First-principles data

crystal	symmetry	case	method	remark	result
α-Al₂O₃	R3̄c	Au_Al defect, spin magnetic moments of 1 and 2 μB in charge states +1 and 0, respectively	DD-r²SCAN + one-dimensional multiphonon theory with HSE06 coupling	from an extrapolated curve; other routes probably dominate; depends on where the coupling is taken; such values missed their lab check badly, and real capture can be far faster	direct multiphonon capture cross-section at 300 K (hole capture at charge 0) 1.4e-23 cm²
La,Ta-codoped polar orthorhombic HfO₂ (Pca2₁) with 6.25% La and 6.25% Ta on the cation sites	-	epitaxially strained to the (001) plane of the polar phase at 0% biaxial strain, in its own lowest-energy orientation, single Hf₂₈La₂Ta₂O₆₄ SQS	r²SCAN+rVV10	-	effective coordination number of La 6.8; mean bond length of La 2.368 Å; effective coordination number of Hf 6.7; mean bond length of Hf 2.134 Å; effective coordination number of Ta 6.5; mean bond length of Ta 2.045 Å
(101̄0) face of beta-Si₃N₄ carrying 4.5 NH₂ sites and 4.5 NH sites per nm²	-	band of the wag of NH2 bonded to Si (one mode per cell) at the reacting site after the step N-H* + SiMe3(NMe2) → N-SiMe3* + HNMe2, lateral cell size 1.3 nm²	r²SCAN+rVV10	such values missed their lab check in r2SCAN+rVV10; the product may have lower forms; less sure, as it couples to atoms that were held	harmonic wavenumber 717 cm-1
a-InGaO (In:Ga = 2:1)	-	In atom (bonded to 6 O at 2.04 to 2.53 Å), defect-free, melt-quenched sample 6	HSE06 on r²SCAN geometries	such values missed their lab check, which had only other elements; a learned potential made the glass	quadrupole coupling C_Q of ¹¹⁵In 453 MHz
bare TiSi₂ (001) substrate (C54 phase)	-	surface Ti atom (bonded to 8 Si, and to Cl of the adsorbate; 0.1 Å above the adsorbate-free surface's top heavy atom; one of 2 alike) beside reacted SOCl2 (split into S (on Si and Ti), O (on Si and Ti) and 2 × Cl (on Ti)), coverage = 0.64/nm2	r²SCAN ΔSCF on r²SCAN+rVV10 geometries	its lab check passed, but had no case like this; the thin slab distorts; the surface is metastable, as it has a lower form; other products may be lower	core-level Ti 2p3/2 binding-energy shift (relative to the substrate's own line) 0.87 eV; initial-state part of the Ti 2p3/2 shift (relative to the substrate's own line) 1.10 eV; final-state (screening) part of the Ti 2p3/2 shift (relative to the substrate's own line) -0.23 eV
the gas-phase ligand exchange Rh(CH2CHCH2)(CO)2 + GeH4 → RhH(CO)2 + GeH3CH2CHCH2	-	-	CCSD(T)//ωB97X-D3(BJ)	not checked against measurements	reaction enthalpy at 298 K 132.9 kJ/mol
diamond (C)	-	Al_C-B_C, charge -1, spin 1/2, about C3v symmetry, nucleus: C with 1 B at 1.54 Å and 3 C at 1.54 Å, 1.54 Å from the atom with the most spin, mean of 3 alike	HSE06	-	principal ¹³C hyperfine value (smallest in size) -5.29 MHz; principal ¹³C hyperfine value (middle in size) -12.8 MHz; principal ¹³C hyperfine value (largest in size) -14.1 MHz; core-polarization part of the isotropic ¹³C hyperfine coupling -0.62 MHz
decomposition of chemisorbed or physisorbed SiFN(CH₃)₂ to surface-bound SiN(CH₃)₂ and F on Si/Ti-terminated Ti₅Si₃(0001)	-	-	rev-vdW-DF2	the program warned about an electronic state; the barrier may be too low, as DFT didn't follow the whole path	Si-F distance in the transition state (breaking bond) 2.46 Å; magnitude of the transition state's imaginary frequency (rigid slab) 115 cm-1; net Bader charge on the adsorbate in the transition state -1.07 e; zero-point correction to the forward barrier -0.02 eV
Si₄O₅N₂ with an amorphous structure	-	one NH3 molecule, at one cell's bottleneck, in a ring of 7 Si, 3 N and 4 O atoms, centred 1.95 Å from the nearest atom of the undisturbed glass, closest contact H to O 2.32 Å, at the transition state	r²SCAN+rVV10	a learned potential made the glass	Bader charge of the molecule 0.01 e; longest bond length in the molecule 1.018 Å; largest displacement of an atom of the glass 0.75 Å; strain energy of the glass 0.75 eV
monoclinic ZrO₂	-	Ge_Zr-Sc_Zr, charge 0, spin 1/2, about C1 symmetry, nucleus: Zr with 7 O at 2.04 to 2.32 Å, 3.68 Å from the atom with the most spin	PBEsol on HSE06 geometries	a lower, rearranged state exists	quadrupole coupling eQVzz/h of ⁹¹Zr -30.0 MHz; net spin on the atom (in its Voronoi cell) 0.001 electrons
aqueous [Sc(C6H5O7)(OH)(H2O)3]⁻	-	capped trigonal prismatic, singlet, ligand bound by 1 alcohol OH and 2 carboxyl O, protonated at coordinated alcohol O; ligand, in any protonation state: citrate	ωB97M-V/SMD//B3LYP-D4 with 12 explicit outer waters	-	total intrinsic atomic orbital charge on the outer waters -0.22 e
ordered Hf₀.₅Zr₀.₅O₂	Pc	C_O-Sr_Hf, chemically ordered alloy, most stable configuration at every charge state	HSE06	the supercell may bias an open shell's anisotropy; not checked against measurements	change in formation energy at a hydrostatic volume change of -1.5% (charge -1, Fermi level at the valence band top) 345 meV; change in formation energy at a hydrostatic volume change of +1.5% (charge -1, Fermi level at the valence band top) -335 meV; change in formation energy at -2% biaxial strain in the (001) plane (charge -1, Fermi level at the valence band top) 454 meV; change in formation energy at -1% strain under uniaxial stress along [100] (charge -1, Fermi level at the valence band top) 77 meV; change in formation energy at +1% strain under uniaxial stress along [100] (charge -1, Fermi level at the valence band top) -76 meV
cubic Nb₃Al	Pm3̄n	suspended 0.58 nm diameter [110]-oriented nanowire, modeled as a periodic Al₃Nb₈ cell of 11 atoms	RPBE on rescaled r²SCAN geometries	partly reconstructed from the ideal cut; functionals differ widely on its moments	largest atomic magnetic moment 0.28 μB; lowest atomic magnetic moment (negative if opposed to the largest) -0.03 μB; net sum of the atomic magnetic moments (per 11-atom cell) 0.50 μB
monoclinic HfO₂	P2₁/c	Nb_Hf-Si_Hf, most favourable atomic arrangement for each defect charge	r²SCAN	not checked against measurements	relaxation volume (charge -1, Fermi level at the valence band top) -3.4 Å³; relaxation volume (charge -1, Fermi level at the conduction band bottom) -4.2 Å³
orthorhombic RhSi	Pnma	suspended 0.61 nm diameter [100]-oriented nanowire, modeled as a periodic Rh₆Si₆ cell of 12 atoms	r²SCAN	magnetic here, unlike the bulk, perhaps spuriously; functionals differ widely on its moments; another spin state competes	largest atomic magnetic moment 0.10 μB; lowest atomic magnetic moment (negative if opposed to the largest) 0.00 μB; net sum of the atomic magnetic moments (per 12-atom cell) 0.30 μB
adsorbed MoCl₅ reacting with adsorbed Si to give adsorbed MoCl₄ plus adsorbed SiCl on the Si-terminated (110) surface of Mo₃Si precovered with 8.9 Si per nm²	-	simulation cell of 1.35 nm² in the surface plane	rev-vdW-DF2	this method missed its lab check on clean surfaces' barriers	energy of the transition state less that on the clean surface, both relative to the gas 1.32 eV
the reaction Ni(CH2CHCH2)(Cp)* → Ni(CH2CHCH)(Cp)* + H* on Ni-terminated δ-Ni2Si(100) (axes b < a < c) precovered with 7.6 H per nm²	-	1.05 nm² cell	rev-vdW-DF2	this method missed its lab check on clean surfaces' barriers; the barrier may be too high, as the path starts above the reactants' lowest state; the layer rearranges into a higher form than its reference, and a lower one may exist; it binds differently on the clean surface	energy of the transition state less that on the clean surface, both relative to the gas 1.89 eV
wurtzite AlN	P6₃mc	Au_Al defect, charge 0, spin 1, about C1 symmetry, nucleus: Au with 4 N at 2.11 to 2.18 Å, part of the defect and with the most spin	DD-PBE0 on HSE06 geometries	-	net spin on the atom (in its Voronoi cell) 0.628 electrons
zinc-blende ZnS	F4̄3m	migration of the boron interstitial, path: the lowest for long-range travel, charge -1	r²SCAN	not checked against measurements	migration barrier 0.69 eV
2H-WSe₂ (space group P63/mmc) with Si replacing 2.08% of the Se atoms (6.7×10²⁰ cm⁻³)	-	layered bulk, neutral dopants in a periodic supercell, undoped r2SCAN+rVV10 lattice parameters, without SOC	HSE06 on r²SCAN+rVV10 geometries	not checked against measurements; other states lie between the host-like edges	computed change in the band gap on doping (between the host-like band edges) 0.083 eV; computed gap between the doped cell's filled and empty bands (at the sampled k-points) 1.068 eV
gas-phase insertion reaction of SiH₂ with MoBr₄ giving Mo(SiH₂Br)Br₃	-	-	collision theory for hard spheres 5 Å across	not checked against measurements; no saddle was found, and the real rate may be far lower; one step's saddle wasn't found in DFT; may be far slower at low pressure	log10 of an upper bound on the rate constant in cm³ molecule⁻¹ s⁻¹ (100 °C, high-pressure limit) -9.4; log10 of an upper bound on the rate constant in cm³ molecule⁻¹ s⁻¹ (200 °C, high-pressure limit) -9.3; log10 of an upper bound on the rate constant in cm³ molecule⁻¹ s⁻¹ (300 °C, high-pressure limit) -9.3; log10 of an upper bound on the rate constant in cm³ molecule⁻¹ s⁻¹ (400 °C, high-pressure limit) -9.3
hexagonal Si	P6₃/mmc	cleavage fracture on (101̄0) planes, lonsdaleite-type (2H) structure, cleaved between planes 2.21 Å apart	r²SCAN	-	traction (at a rigid opening of 1.4 Å) 11.5 GPa; traction (at a rigid opening of 1.9 Å) 3.82 GPa; traction (at a rigid opening of 2.6 Å) 1.02 GPa; traction (at a rigid opening of 3.6 Å) 0.18 GPa
aniline adsorbed on bare tetragonal W2N(001), of the β-Mo2N type	-	not dissociated, surface concentration 0.68E14 cm-2	r²SCAN+rVV10	the surface is metastable, as it has a lower form	shortest bond from adsorbate C to surface W 2.22 Å; largest change in C-C bond length on adsorption 0.129 Å; largest change in C-N bond length on adsorption -0.020 Å
near-interface arsenic vacancy at the Al₂O₃/In₀.₅Ga₀.₅As(001) interface with cation termination	-	d = 7.9 Å from interface 1 on the In₀.₅Ga₀.₅As side, upper In₀.₅Ga₀.₅As (001) face with cation termination contacting Al₂O₃, 2×Ga + 2×In coordination	HSE06	one site in one model; one charge is only metastable; not converged with the cell's size; this method missed its lab check	transition level above valence band of amorphous Al2O3 (0/-1) 3.09 eV; transition level below conduction band of amorphous Al2O3 (0/-1) 2.35 eV; transition level above valence band of In0.5Ga0.5As (-1/-2) 1.15 eV; transition level below conduction band of In0.5Ga0.5As (-1/-2) -0.63 eV; transition level above valence band of amorphous Al2O3 (-1/-2) 3.56 eV; transition level below conduction band of amorphous Al2O3 (-1/-2) 1.88 eV